- Cu3VTeS3(11-20) (R3m), terminated by Cu over S: r2SCAN meta-GGA surface energy 0.73 J/m²
- BeSeO3·H2O (P212121), Li on Be's site, in the growth that favours it most: r2SCAN with HSE06 band edges defect formation energy E^f for a mid-gap Fermi level 0.10 eV
- Ce2SiBr2 (R-3m): r2SCAN+rVV10 exfoliation energy (E_exf) 12.2 meV/Å², E_exf per atom 40 meV atom⁻¹, IE (monolayer) 4.52 eV, electron affinity of the monolayer 4.37 eV
- Ba2Al2O5 (Imma), vacancy on the oxygen sublattice (V_O), Wyckoff position 4c at (0.25, 0.25, 0.25): r2SCAN with HSE06 band edges (remark: further charges may be stable; The perfect crystal gains by a distortion that a defect or a carrier set off in another calculation, so it is probably unstable at 0 K, and these numbers are for the undistorted form; From another starting structure this defect rearranged the whole cell, so a lower form exists, its energies are upper limits, and its levels may be wrong) luminescence band width at room temperature for capture of an electron by the defect with charge +2 0.73 eV